First-principles data

At the DFT (r2SCAN) level, a (100)-oriented surface of BaRhPdInPb (P4/nmm) shows an electron work function of 3.48 eV.
At the r²SCAN+rVV10 level, a (021)-oriented surface of Ag$_3$SbTe$_4$ (C2/m) shows an electron work function of 4.84 eV.
According to r²SCAN+rVV10, a (0001)-oriented surface of Pd$_2$Te$_3$S (P$\bar{3}$m1) has an electron work function of 6.14 eV.
According to DFT (r2SCAN), a (100)-oriented surface of Sc$_2$MgHfAs$_4$ (I4/mmm) has an electron work function of 4.34 eV.
At the DFT (r2SCAN) level, the (01-14) surface of Hf2Zr6N (P-3m1) shows an electron work function of 3.80 eV.
According to DFT (r2SCAN), a (001)-oriented surface of MnNi$_2$ (Immm) has an electron work function of 3.76 eV.
According to DFT (r2SCAN), a (10$\bar{1}$0)-oriented surface of Pr$_5$Si$_4$ (P6/mmm) has an electron work function of 2.64 eV.
According to DFT (r2SCAN), a (116)-oriented surface of Pd$_3$Au$_3$Zn$_2$Al$_4$ (P4/mmm) has an electron work function of 4.76 eV.
According to DFT (r2SCAN), a (001)-oriented surface of NaHf$_4$Nb$_6$Sn$_4$C$_8$ (P2/m) has an electron work function of 1.56 eV.
According to DFT (r2SCAN), a (111)-oriented surface of FeCo$_2$B (Pnma) has an electron work function of 4.48 eV.
According to DFT (r2SCAN), a (001)-oriented surface of W$_5$B$_2$S (I4/mcm) has an electron work function of 4.74 eV.
At the DFT (r2SCAN) level, the (001) surface of Ta2Si (I4/mcm) shows an electron work function of 4.55 eV.
At the DFT (r2SCAN) level, a (100)-oriented surface of Co$_2$SiP (P2$_1$/c) (ISPIN = 1) shows an electron work function of 4.89 eV.
At the r²SCAN+rVV10 level, a (100)-oriented surface of Zr$_8$C$_2$N (C2/m) shows an electron work function of 3.59 eV.
At the DFT (r2SCAN) level, a (111)-oriented surface of ZrTl$_2$ (P4/mmm) shows an electron work function of 3.75 eV.
According to DFT (r2SCAN), a (0001)-oriented surface of Hf$_2$Zr$_2$Hg$_2$C$_3$ (P$\bar{3}$m1) has an electron work function of 4.23 eV.